First-principles data

| Compound | Case | Functional | Remark | Transition-state energy (relative to the separated reactants) [eV] | Activation barrier (from the adsorbed state) [eV] |
|---|---|---|---|---|---|
| a-HfO2 slab with 6.7 surface OH per nm² | reaction [C2H3O2]* + HfCp(OMe)3 → OMe* + [C2H3O2]Hf(C5H5)(OMe)2* (HfCp(OMe)3 = (cyclopentadienyl)trimethoxohafnium) at a full inhibitor layer of acetic acid (bound by AcOH + OH* → C2H3O2* + H2O; 6.7 per nm²), less one molecule per cell,, cell footprint 1.19 nm² | r2SCAN+rVV10 | not checked against measurements; a higher saddle may lie on the way; an unconfirmed saddle; one patch of a glass that a learned potential made | 0.31 | 1.21 |